{"formula": "Hg3Zn3S5Se", "sg": "P3m1", "xc": "DFT-PBEsol", "minimum optical phonon frequency ω_min at the Γ point (imaginary modes negative) [cm⁻¹]": 21.29}
{"formula": "Ti2NbAlC2", "sg": "P3m1, no. 156", "xc": "DFT-PBEsol", "minimum optical phonon frequency ω_min at the Γ point (imaginary modes negative) [cm⁻¹]": 72.18, "phonon-limited in-plane resistivity ρab at 300 K [μΩ cm]": 24.23, "c-axis electron-phonon resistivity at 300 K [μΩ cm]": 104.0, "electron-phonon mass enhancement parameter λ": 0.136, "electron mean free path λ (300 K) [nm]": 11.57}
{"formula": "CuBC4N4", "sg": "P-43m, no. 215", "case": "-1.2% isotropic strain within the (111) plane", "xc": "DFT-PBEsol", "minimum optical phonon frequency ω_min at the Γ point (imaginary modes negative) [cm⁻¹]": 80.87, "mean clamped-ion dielectric constant": 3.282, "directionally averaged long-wavelength refractive index": 1.812, "ne − no": 0.019}
{"formula": "IrRh7", "sg": "Fm-3m", "xc": "DFT-PBEsol", "minimum optical phonon frequency ω_min at the Γ point (imaginary modes negative) [cm⁻¹]": 124.2}